crystal	system	method	remark	result
amorphous InGaZnO_x (In/Ga/Zn molar ratio 2/1/2)	O atom (bonded to 1 In and 2 Ga at 1.86 to 2.35 Å), pristine, quenched model 2	LAK on r2SCAN geometries	such values missed their lab check; a learned potential made the glass	¹⁷O QCC (C_Q) -2.70 MHz
gaseous Mg(iPr-amd)⁺	singlet, cation of: (N,N'-diisopropylacetamidinato)magnesium	ωB97X-D3(BJ)	-	Mg partial atomic charge (Hirshfeld) 0.97 e; Hirshfeld charge on the N,N'-diisopropylacetamidinato ligand 0.04 e